Computed values

substrate-free film of 6 cation layers cut parallel to (0001) from a wurtzite-type AlN crystal (P63mc), 2×2 cell, with 1 × (NH2⁻ added on the positive face and H⁺ added on the negative face) per 33 Å² cell | LDA on r2SCAN+rVV10 geometries (remark: not checked against measurements; unsure, as the film's gap is nearly or fully closed in r2SCAN+rVV10; without spin, though a triplet is lower in r2SCAN+rVV10; it may have no barrier to the lower form; sensitive to the arrangement of H; only metastable) | difference in vacuum energy level, positively poled face minus negatively poled face -2.88 eV
free-standing (001) slab of polar orthorhombic (Pca21) HfO2 with 6 cation layers, polar axis c, 1×2 cell, with 3 × (F⁻ added on the positive face and O replaced by F on the negative face) per 52 Å² cell | LDA on r2SCAN+rVV10 geometries (remark: not checked against measurements; it may have no barrier to the lower form; only metastable) | difference in vacuum energy level, positively poled face minus negatively poled face -0.16 eV
free-standing (111) slab of polar orthorhombic (Pca21) ZrO2 with 6 cation layers, polar axis c, with 1 × (OH⁻ added on the positive face and H⁺ added on the negative face) per 46 Å² cell | LDA on r2SCAN+rVV10 geometries (remark: not checked against measurements; sensitive to the arrangement of H) | difference in vacuum energy level, positively poled face minus negatively poled face 0.41 eV
free-standing (111) slab of polar orthorhombic (Pca21) Hf0.5Zr0.5O2 with 8 cation layers, polar axis c, Hf and Zr in alternate planes, with 4 × (O replaced by 2 F) on each face per 45 Å² cell | LDA on r2SCAN+rVV10 geometries (remark: not checked against measurements) | difference in vacuum energy level, positively poled face minus negatively poled face -1.74 eV